Simulation summary

crystal & space group & functional & mean density of states in a window of roughly ±0.2 eV centred on E_F [states/eV per atom] \\
\hline
NbZrHfTe₆ & No. 156 & LDA & 0.499 \\